DFT results

According to r²SCAN on HSE06 geometries, a Pt atom occupying a Ga lattice site (Pt_{Ga}) in gallium arsenide (charge 0, spin 3/2, about Td symmetry, nucleus: As with 1 Pt at 2.44 Å and 3 Ga at 2.45 to 2.46 Å, 2.44 Å from the atom with the most spin, mean of 4 alike) (remark: the ground state is unsure) has a ⁷⁵As nuclear quadrupole coupling constant of 19.1 MHz and a Voronoi atomic spin population ρ of 0.241 electrons.